Computed values

GLLB-SC run on GeSiO4 (space group C2, monoclinic), uniaxially strained by +4.5% along [001] finished: computed band-gap energy = 7.89 eV
GGA-PBEsol run on TaCu2KSe4 (space group Ama2, orthorhombic), (010) biaxial strain, ε_∥ = +2%, ε_⊥ = 0 finished: strain energy per atom = 2.480 meV per atom
GGA-PBEsol run on ZnCdCs2O3 (space group Pc, monoclinic), biaxial ε_∥ = +1%, (100) plane finished: maximum first-shell Cs–neighbour separation r_max = 3.094 Å, out-of-plane strain normal to (100) = -0.897 %
vdW-DF-cx run on Al2Zr2HfN5 (space group R-3m, rhombohedral) finished: V/N = 10.6 Å³/atom
GGA-PBEsol run on Fe3Ge2 (space group P-6m2) finished: electronic density of states near the Fermi level (within about 0.2 eV) = 0.773 states/eV per atom, spin polarization near the Fermi level = -23.99 %, modulus of rigidity (Hill average) = 77.55 GPa, isotropic Young's modulus in the Voigt–Reuss–Hill (VRH) scheme = 201.2 GPa, elastic stiffness c11 = 279.7 GPa, elastic stiffness c12 = 147.3 GPa
GGA-PBEsol run on GaAuO2 (space group P63/mmc, hexagonal), lattice fixed to that of AuAlO2 finished: mean nearest-neighbour distance = 1.973 Å, Ga-site bond length averaged over the 6 nearest neighbours = 1.951 Å
SCAN run on Hf3Nb3C4 (space group P3m1) finished: electronic density of states near the Fermi level (within about 0.2 eV) = 0.590 states/eV per atom
GGA-PBE run on InScN2 (space group P3m1) finished: conduction-band effective mass = 0.21 m_e